First-principles data

crystal  space group  system  theory  result
TiMoS2Te2  P3m1  -  LDA  DOS within ~0.4 eV of EF 0.469 states/eV per atom
MgSn3PbSe3Te2  Cm  -  SevenNet-0 (machine-learned potential)  formation energy from the elements -0.53 eV atom⁻¹
Ru  Fm-3m  (110) surface, 9.4 Å film  EAM (force field)  γ_surf 2.90 J m⁻²
GeSiN2O  Cc  (010) slab, thickness t = 5.6 Å  PBE0@PBE  theoretical bandgap 4.19 eV